Computed values

## adsorbate-free Al(111), surface Al atom (bonded to 8 Al, and to Mo of the adsorbate; 0.1 Å below the adsorbate-free surface's top heavy atom) beside reacted MoF6 (split into F4Mo (on Al) and 2 × F (on Al)), at a coverage of 0.91/nm²
RPBE ΔSCF on r2SCAN+rVV10 geometries results
remark: its lab check passed, but had no case like this; other products may be lower
Al 2p3/2 binding energy (referenced to the Fermi level, calibrated to one measured line): 72.28 eV
Al 2p3/2 CLS relative to the substrate component: -0.36 eV

## hydroxylated α-Al2O3(1-102) surface with 4.1 terminal and 4.1 bridging OH groups per nm², surface Al atom (bonded to 5 O, and to Cl of the adsorbate; 1.7 Å below the adsorbate-free surface's top heavy atom; one of 2 alike) beside intact adsorbed HfCl4, at a coverage of 0.82/nm²
r2SCAN ΔSCF on r2SCAN+rVV10 geometries results
remark: its lab check passed, but had no case like this; its calibration, in a metal, may not carry over; a bond of the surface opens
Al 2p3/2 BE (vs. E_vac of the adsorbate-free surface, one-point calibration to experiment): 79.04 eV

## bare AlN(10-10), surface Al atom (bonded to 3 N, and to O of the adsorbate; level with the adsorbate-free surface's top heavy atom; Al-N 1.87 to 1.90 Å, Al-adsorbate O 1.88 Å; one of 3 alike) beside intact adsorbed W(CO)6, coverage 1.08 per nm²
PBEsol ΔSCF on r2SCAN+rVV10 geometries results
remark: its lab check passed, but had no case like this; its calibration, in a metal, may not carry over; at best metastable, as a reacted form is lower; a bond of the surface opens
Al 2p3/2 BE (vs. E_vac of the adsorbate-free surface, one-point calibration to experiment): 78.74 eV

## α-cristobalite SiO2(101) slab carrying 4.9 OCH3 per nm² of surface, Al atom (in CH3AlCl; bonded to C and Cl, and to 2 O of the surface) of reacted AlMe2Cl (split into CH3AlCl (on O) and C2H6 (with CH3 from the slab, with no bond to the surface)), at a coverage of 0.61/nm²
r2SCAN ΔSCF on r2SCAN+rVV10 geometries results
remark: its lab check passed, but had no case like this; its calibration, in a metal, may not carry over; other products may be lower
Al 2p3/2 BE (vs. E_vac of the adsorbate-free surface, one-point calibration to experiment): 78.75 eV